Computed values

A15 V<sub>3</sub>Al, uniaxial strain ε = +1.5% along [110]; optB86b-vdW; calculated VBM–CBM gap: 0.0 eV; vs expt.: unstrained V3Al (A15, Pm-3n): band gap 0 eV (a metal, no gap)
tetragonal Zr<sub>4</sub>RuCu (P4/mmm); PBEsol; D(E) averaged from about 0.2 eV below to about 0.2 eV above E<sub>F</sub>: 0.721 states/eV per atom; shear modulus (VRH average): 56.92 GPa; Young's modulus (Voigt–Reuss–Hill average): 149.3 GPa; second-order elastic constant C<sub>11</sub>: 232.8 GPa; second-order elastic constant C<sub>12</sub>: 83.11 GPa; second-order elastic constant C<sub>13</sub>: 96.77 GPa
monoclinic BaSrAg<sub>2</sub>S<sub>2</sub>Se (Cm), pressure: 1 GPa; r2SCAN; calculated VBM–CBM gap: 1.4 eV
orthorhombic W<sub>3</sub>Zn<sub>2</sub>CdMg<sub>6</sub> (Fmmm); r2SCAN; volume per atom: 17 Å^3/atom
orthorhombic TaMoW<sub>6</sub> (Cmmm); PET-OMat-S (machine-learned potential); bulk modulus B: 276 GPa
BeZn3Te4 (I-42m); SG4; calculated minimum direct band gap: 1.816 eV
tetragonal ordered Cd<sub>0.6</sub>Mg<sub>0.4</sub>Se<sub>0.2</sub>Te<sub>0.8</sub> (I-4m2), pressure: 1 GPa; PBEsol (remark: without LO-TO splitting); ω<sub>max</sub>(Γ): 273 1/cm
monoclinic PdTeSe<sub>4</sub> (C2/m); rVV10; volume per atom: 25 Å^3/atom
trigonal GaBP<sub>2</sub> (P3m1), uniaxial strain ε = +1% along [1-100]; r2SCAN; calculated minimum direct band gap: 1.215 eV
CaMgSi (F-43m); PBEsol+D3 (remark: doubtful); harmonic average of the effective mass of holes over crystal directions: 1.134 mₑ
monoclinic ordered BaMg<sub>0.5</sub>Cd<sub>0.5</sub>ZnSe<sub>3</sub> (C2/m), (010) biaxial strain, ε = -1.6%; r2SCAN; lattice parameter a: 13.82 Å; lattice constant b: 4.195 Å; unit cell dimension c: 10.52 Å; density: 5.531 g/cm³; mean NN distance: 2.645 Å; minimum distance from Zn to its nearest neighbors: 2.422 Å
3R-MoS2 (R3m), +1% uniaxial strain along [0001]; PBEsol+DMFT; long-time d-shell moment in the paramagnet (maximum over sites): 0.000 μB; instantaneous d-shell moment (maximum over sites): 1.726 μB
monoclinic Rb<sub>4</sub>IrO<sub>4</sub> (C2/m); LDA (remark: doubtful: it includes the strain energy of another functional's geometry); ΔH<sub>f</sub>: -1.4 eV atom⁻¹
PdMn8 (I4/mmm); vdW-DF2; D(E) averaged from about 0.2 eV below to about 0.2 eV above E<sub>F</sub>: 1.435 states/eV per atom
trigonal Ga<sub>4</sub>N<sub>3</sub>As (P3m1); N12; calculated VBM–CBM gap: 0.0 eV
NbCo2Ni (P4/mmm); WC (remark: doubtful: it includes the strain energy of another functional's geometry); ΔH<sub>f</sub>: -0.3 eV atom⁻¹